We ran r2SCAN+rVV10 on a free-standing (001) film of 12 cation layers cut from polar orthorhombic (Pca21) Hf0.5Zr0.5O2 (polar axis c, Hf and Zr in alternate planes, 1×2 cell, with 1 × (O²⁻ added on the positive face and O²⁻ taken off on the negative face) per 53 Å² cell) (remark: not checked against measurements) and found that its effective coordination number in cation layer 1 (counted from the polarization's positive face) is 4.8, its effective coordination number in cation layer 2 (counted from the polarization's positive face) is 6.6, its effective coordination number in cation layer 3 (counted from the polarization's positive face) is 6.9, its effective coordination number in cation layer 4 (counted from the polarization's positive face) is 6.8, its effective coordination number in cation layer 5 (counted from the polarization's positive face) is 6.8 and its effective coordination number in cation layer 6 (counted from the polarization's positive face) is 6.8. We ran r2SCAN+rVV10 on a free-standing (010) slab of monoclinic (P21/c) HfO₂ with 6 cation layers (HF coverage of 1 per 26 Å² on each side) (remark: not checked against measurements) and found that its effective coordination number in cation layer 1 (counted from the surface, mean of both faces) is 6.2, its effective coordination number in cation layer 2 (counted from the surface, mean of both faces) is 6.7 and its effective coordination number in cation layer 3 (counted from the surface, mean of both faces) is 6.8. When a free-standing (011) slab of monoclinic (P21/c) ZrO₂ with 8 cation layers (1 × (O → 2 F) per face per cell, cell area 38 Å²) is calculated with r2SCAN+rVV10 (remark: not checked against measurements), the effective coordination number in cation layer 1 (counted from the surface, mean of both faces) is 5.7, the effective coordination number in cation layer 2 (counted from the surface, mean of both faces) is 6.7, the effective coordination number in cation layer 3 (counted from the surface, mean of both faces) is 6.8 and the effective coordination number in cation layer 4 (counted from the surface, mean of both faces) is 6.7. We ran r2SCAN+rVV10 on a free-standing slab model of the anatase (I41/amd) TiO₂ (112) surface containing 6 cation layers (H₂O coverage of 3 per 29 Å² on each side) (remark: not checked against measurements) and found that its effective coordination number in cation layer 1 (counted from the surface, mean of both faces) is 5.3, its effective coordination number in cation layer 2 (counted from the surface, mean of both faces) is 6.0 and its effective coordination number in cation layer 3 (counted from the surface, mean of both faces) is 6.0.